- AgAs$_2$ (Pnnm): DFT-PBE density of states within about 0.2 eV of the Fermi level 0.262 states/eV per atom
- ScGaS3 (P3m1), at 1 GPa: GW (G0W0@PBEsol) computed band gap 2.47 eV
- SnCdO$_2$ (Pm), cell parameters taken from SnZnO$_2$: DFT-PBE mean distance to the nearest neighbour 2.113 Å, mean distance from the Cd site to its 4 nearest neighbours 2.277 Å
- ordered AlAs$_{0.75}$Sb$_{0.25}$ (Amm2): DFT-PBEsol mean electron effective mass 0.14 m_e
- Li$_4$Au$_2$PbSn (R3m): DFT-PBEsol computed band gap 0.00 eV
- MnFePtCo (P4mm), -4.5% axial strain in the [001] direction: DFT-PBEsol lattice constant a 2.893 Å, lattice constant c 6.004 Å, density 12.06 g/cm³, mean distance to the nearest neighbour 2.489 Å, shortest distance from Pt to its first shell of neighbours 2.628 Å, longest distance from Pt to its first shell of neighbours 3.054 Å
- Cd3InAlO6 (R3m): SevenNet-0 (machine-learned potential) (remark: without LO-TO splitting) highest zone-center phonon frequency 622 cm-1
- ordered CdS$_{0.5}$Se$_{0.5}$ (P$\bar{4}$m2): PET-OMat-S (machine-learned potential) lowest optical phonon at the zone centre (negative if imaginary) 48.63 cm⁻¹